At the PBEsol level, the band of the Si-H stretch of SiH bonded to three Si (4 modes per cell) at the reacting site before the step Si-H* + Hf(OMe)4 → Si-Hf(OMe)3* + MeOH on 2×1-reconstructed (100) face of silicon with one hydrogen atom chemisorbed on every dimer atom (A_cell = 1.2 nm²) shows a mean harmonic wavenumber weighted by IR intensity of 2097 cm-1.
According to r²SCAN, hexagonal GaN (P63mc) with Sc substituting for 6.25% of the Ga atoms (2.7×10²¹ cm⁻³) (neutral dopants in a periodic supercell, undoped r2SCAN lattice parameters, without SOC) (remark: not checked against measurements) has an rms electron–defect scattering matrix element of the dopant multiplied by supercell volume Ω, for q = 0.61 Å⁻¹ at 1.21 eV from the conduction band edge of 11 eV Å³.
At the r²SCAN level, the bound Cl–vacancy pair, with the vacancy on the Mo site, in orthorhombic MoN [#62] (V_Mo-trapped Cl, 5 Mo/6 N coordination, host N relaxed away from lattice sites, V_Mo formation counted, Cl delivered by HCl with H2 evolved, pure Mo reference) (remark: not checked against measurements; the defect's cell may have distorted, which slightly raises its energy) shows a heat of solution without zero-point correction of 5.59 eV and a solution energy E_sol including zero-point energy of 5.60 eV.
According to PBEsol ΔSCF on r2SCAN+rVV10 geometries, an N atom (in C8H23N4Ta; bonded to 2 C and Ta) of the adsorbed product of the step O-Ta(NMe2)4* + H → O-Ta(NMe2)3(NMeCH2)* + H2 (earlier: Ta(NMe2)5 binds at O-H and loses NMe2 as HNMe2) on (101) surface of α-cristobalite SiO2 with a single-silanol density of 4.9 nm⁻² (θ = 0.61 nm⁻²) (remark: not checked against measurements; the product may have lower forms) has a N 1s core-level shift referenced to N with 2 C neighbours and one Ta neighbour in Ta(NMe2)5 vapour, averaged over 5 such atoms of 1.10 eV.
At the B3LYP-D4/C-PCM level, the third transition state in the aqueous cleavage of the Zr-N bond of ZrF3-NH2 (a cluster model of the oxidised surface of a nitride of Zr) by HF2⁻ (3 further explicit waters, etchant at 1 mol/L, a path on which the metal first binds the new group; at this point: Zr-N breaks) shows a r(Zr–N_leaving) of 2.978 Å and an imaginary-mode frequency ν_i (magnitude) of 163 cm-1.
At the rev-vdW-DF2 level, the band of the symmetric C-H stretch of CH3 bonded to C (one mode per cell) at the reacting site after the step Ru(EtCp)2 → C14H17Ru* + H* (Ru(EtCp)2 dissociates at a C-H bond of an ethyl's CH3) on Ir(111), with a quarter layer of O in fcc hollows (2×2) (A_cell = 1.0 nm²) (remark: not checked against measurements; the product may have lower forms) shows an IR intensity per cell with the field normal to the surface of 1.7 km/mol.
At the HSE06 on r2SCAN+rVV10 geometries level, antipolar orthorhombic (Pbca) HfO2 with Ga on 9.38% of the cation sites and V on 9.38% of the cation sites (stress-free, one quasi-random Hf26Ga3V3O64 cell) (remark: not checked against measurements) shows a highest occupied level relative to that of the polar Pca2_1 phase, aligned at the anions of 0.02 eV and a CBM relative to the polar Pca21 phase's CBM, anion-aligned of 0.00 eV.
According to r2SCAN+rVV10, a shorted capacitor of tetragonal (P4mm) PbZr0.5Ti0.5O3 (001) between VN(001) electrodes (17 cation planes thick, ending in PbO, ordered alloy, rock-salt VN strained to fit the film, abrupt single-domain model) (remark: not checked against measurements; carriers spilled into the film in r2SCAN+rVV10, so barriers and fields reflect a pinned band edge, not the interface) has an out-of-plane polarisation at the film centre normalised to the bulk value of 105 %.